DFT results

Calculations on Ga$_{2}$ZnY$_{2}$O$_{7}$ [Pnnm, no. 58] with r2SCAN yield a shear modulus μ of 70 GPa and a Young's modulus of elasticity of 184 GPa.

With PBEsol, we obtain for Al$_{2}$Co$_{3}$Sc$_{3}$Te [P4/nmm, no. 129] a shear modulus μ of 49 GPa and a Young's modulus of elasticity of 128 GPa.

Calculations on SnLa$_{3}$O [Pm$\bar{3}$m, no. 221] with r2SCAN+rVV10 yield a shear modulus μ of 39 GPa and a Young's modulus of elasticity of 100 GPa.

Calculations on NbPt [Pmma] with r2SCAN yield a shear modulus μ of 106 GPa and a Young's modulus of elasticity of 277 GPa.

Calculations on Bi$_{4}$Ca$_{12}$K$_{3}$Se$_{3}$I$_{3}$Br$_{6}$ [Pm$\bar{3}$n, no. 223] with r2SCAN yield a shear modulus μ of 19 GPa and a Young's modulus of elasticity of 46 GPa.

Calculations on Be2SiC2 [P-4m2] with r2SCAN yield a shear modulus μ of 232 GPa and a Young's modulus of elasticity of 513 GPa.

With r2SCAN, we obtain for ordered Sr$_{0.5}$Ca$_{2.5}$CdO$_{4}$ [Cmmm, no. 65] a shear modulus μ of 70 GPa and a Young's modulus of elasticity of 176 GPa.

With r2SCAN+rVV10, we obtain for CoSiTe [Pbca, no. 61] a shear modulus μ of 99 GPa and a Young's modulus of elasticity of 234 GPa.

With r2SCAN, we obtain for Hf$_{4}$SiN$_{3}$ [P6$_{3}$/mmc, no. 194] a shear modulus μ of 118 GPa and a Young's modulus of elasticity of 302 GPa.

With r2SCAN, we obtain for Fe$_{2}$TaSc [Fm$\bar{3}$m, no. 225] a shear modulus μ of 83 GPa and a Young's modulus of elasticity of 200 GPa.

Calculations on Al3VO6 [P2/c] with r2SCAN+U yield a shear modulus μ of 135 GPa and a Young's modulus of elasticity of 343 GPa.

With PBEsol, we obtain for Zn$_{4}$CuLi [Amm2, no. 38] a shear modulus μ of 43 GPa and a Young's modulus of elasticity of 112 GPa.

With r2SCAN+rVV10, we obtain for AgHg3InTeS4 [P1] a shear modulus μ of 13 GPa and a Young's modulus of elasticity of 36 GPa.

With r2SCAN, we obtain for Sn$_{4}$Co$_{3}$Sc$_{9}$ [Pm$\bar{3}$m, no. 221] a shear modulus μ of 37 GPa and a Young's modulus of elasticity of 98 GPa.

Calculations on Hf3NiPt2 [Cmcm] with r2SCAN yield a shear modulus μ of 56 GPa and a Young's modulus of elasticity of 152 GPa.

Calculations on YGeTe$_{3}$ [P$\bar{3}$1m, no. 162] with r2SCAN yield a shear modulus μ of 11 GPa and a Young's modulus of elasticity of 26 GPa.

With r2SCAN, we obtain for Sc$_{9}$Cs$_{2}$Te$_{12}$ [P$\bar{3}$1m, no. 162] a shear modulus μ of 19 GPa and a Young's modulus of elasticity of 48 GPa.

With r2SCAN, we obtain for Ti3AlSnB3 [P-6m2] a shear modulus μ of 125 GPa and a Young's modulus of elasticity of 293 GPa.

Calculations on NiBi$_{2}$O$_{6}$ [P$\bar{3}$1m, no. 162] with r2SCAN+U yield a shear modulus μ of 52 GPa and a Young's modulus of elasticity of 138 GPa.

Calculations on RhAlLa$_{2}$O$_{6}$ [P2$_{1}$/c, no. 14] with r2SCAN yield a shear modulus μ of 81 GPa and a Young's modulus of elasticity of 213 GPa.

With r2SCAN, we obtain for Mo$_{4}$V$_{2}$N$_{7}$ [P6$_{3}$/mcm, no. 193] a shear modulus μ of 223 GPa and a Young's modulus of elasticity of 543 GPa.

Calculations on Ga$_{3}$Pt$_{4}$K [P4/mmm, no. 123] with r2SCAN+rVV10 yield a shear modulus μ of 44 GPa and a Young's modulus of elasticity of 116 GPa.

With r2SCAN+rVV10, we obtain for ordered Mg$_{0.2}$Cd$_{0.8}$Te [I$\bar{4}$m2, no. 119] a shear modulus μ of 13 GPa and a Young's modulus of elasticity of 36 GPa.

Calculations on Nb$_{2}$N$_{3}$ [P4$_{2}$/nmc, no. 137] with r2SCAN yield a shear modulus μ of 173 GPa and a Young's modulus of elasticity of 441 GPa.